First-principles data

crystal & case & theory & remark & estimated outward kinetic energy of the ejected As atom after a recoil of 10.06 eV [eV] & estimated outward kinetic energy of the ejected As atom after a recoil of 12.99 eV [eV] \\
\hline
(110) face of GaAs with no adsorbed species & recoil ejection of As from the surface, outermost As atom held by 3 As-Ga bonds to the surface, recoil direction 50° from the outward normal with random open azimuth, 1.35 nm² cell, 0 K & r2SCAN molecular dynamics & not checked against measurements & 0.54 & 2.78 \\